First-principles data

Task: estimate the HSE06 result for H_i near SiO2/4H-SiC on the polar (0001) and (0001̄) faces (model 3) (4.9 Å into the 4H-SiC from interface 1, the Si face, (0001), of 4H-SiC against SiO2, bonded to 1 C + 1 Si at charge +1, bonded to 3 Si at charge -1) (remark: one site in one model; a metastable level; this method missed its lab check; includes rebonding).
Answer: E_opt(0 → +1) above EV of 4H-SiC -0.19 eV, reorganization energy in the final charge state, q = 0 → +1 2.62 eV and configuration coordinate displacement ΔQ for the +1/0 transition 2.2 amu^½ Å